Calculations on MgCoO2 (P3m1) with DFT (LDA) (remark: doubtful: it includes the strain energy of another functional's geometry) yield a formation enthalpy of -1.83 eV per atom.